{"compound": "Ga2O3", "space_group": "No. 167", "system": "γ-line for a rigid shift of 1/3[11-20] on the (0001) plane, interlayer distance across the slip plane: 0.59 Å", "method": "LDA on r²SCAN geometries", "remark": "not checked against measurements", "unstable stacking-fault energy, relaxed only along the normal [mJ/m²]": 2803}
{"compound": "antipolar orthorhombic (Pbca) HfO2 with Sr on 3.12% of the cation sites and compensating vacancies on 1.56% of the O sites", "system": "clamped to the polar phase's (001) plane at -1% biaxial strain, in its own lowest orientation, one quasi-random Hf31SrO63 cell", "method": "r²SCAN+rVV10", "Bader charge of Sr (average) [e]": 1.59, "Bader charge of Hf (average) [e]": 2.72, "Bader charge of O (average) [e]": -1.37}
{"compound": "OH⁻ formation from gaseous SiF2(OH) by electron-induced ion-pair dissociation, leaving SiF2⁺", "method": "r²SCAN-D4//ωB97X-D3(BJ)", "remark": "not checked against measurements", "thermochemical onset at 0 K [eV]": 12.47}
{"compound": "amorphous-phase Al2SiO5", "system": "one H2 molecule, at one supercell's bottleneck, ringed by 3 Al, 3 Si and 6 O atoms and centred 1.82 Å from the nearest atom of the empty host, with a closest H–O contact of 2.24 Å", "method": "r²SCAN on r²SCAN+rVV10 geometries", "remark": "not checked against measurements; a learned potential made the glass; bonds of the glass change", "gas permeation barrier, taken as the maximum insertion energy along the easiest path through the glass with respect to the free gas [eV]": 1.20, "migration energy Em (deepest site to the peak of the lowest-barrier path across the glass) [eV]": 1.29}
{"compound": "α-cristobalite SiO2(101) with 4.9 single silanols per nm²", "system": "C atom (in C10H18HfNO; bonded to H, O and 2 C) of the adsorbed product of the step O-Hf(C5H5)(NMe2)2* + iPrOH → O-Hf(C5H5)(NMe2)(OiPr)* + HNMe2 (earlier: HfCp(NMe2)3 binds at O-H and loses NMe2 as HNMe2), coverage 0.61 per nm²", "method": "PBEsol ΔSCF on r²SCAN+rVV10 geometries", "remark": "not checked against measurements; the product may have lower forms", "core-level C 1s binding-energy shift (relative to C bonded to H, O and 2 C in gaseous iPrOH) [eV]": -0.42}
{"compound": "p(2×2) asymmetric-dimer reconstruction of clean Si(100)", "system": "C atom (in C2H6N; bonded to 3 H and N; one of 2 alike) of the adsorbed product of the step SiMe3(NMe2) → SiMe3* + NMe2*, θ = 0.85 nm⁻²", "method": "HSE06 ΔSCF on r²SCAN+rVV10 geometries", "remark": "not checked against measurements; the product may have lower forms", "XPS chemical shift of C 1s with respect to C bonded to 3 H and one N in gaseous (dimethylamino)trimethylsilane [eV]": -0.95}
{"compound": "AlCl3 adsorbed on the Mo(110) surface", "method": "detailed balance with unit sticking on r²SCAN+rVV10//rev-vdW-DF2", "remark": "the same calculation in rev-vdW-DF2 missed its lab check on binding energies; some starts fell apart, so it may be short-lived", "common logarithm of the desorption rate coefficient k_des in s⁻¹ at 200 °C": -12.1, "common logarithm of the desorption rate coefficient k_des in s⁻¹ at 300 °C": -7.2, "common logarithm of the desorption rate coefficient k_des in s⁻¹ at 400 °C": -3.8}
{"compound": "Hf on the Al site at the 180° domain boundary on the (21-30) plane in wurtzite AlN", "system": "defect of charge +1, one per 82 Å² of domain wall, +2% biaxial strain at right angles to the polar axis, IDB* advancing by moving its pre-existing kinks (one every 2½ cells)", "method": "r²SCAN+rVV10", "shortest Hf bond length at the most stable site at the domain wall [Å]": 2.02, "net Bader charge of Hf at its preferred position at the wall [e]": 2.37, "minimum Hf bond length in the lower-energy domain [Å]": 2.04, "QTAIM (Bader) net charge of Hf in its favored domain [e]": 2.35}